DFT results

At the vdW-DF3-opt2 level, BaSn2As2 (space group #166) shows a formation energy per atom of -0.60 eV atom⁻¹.
According to r²SCAN, ZrCrSi (space group #62) has a formation energy per atom of -0.63 eV atom⁻¹.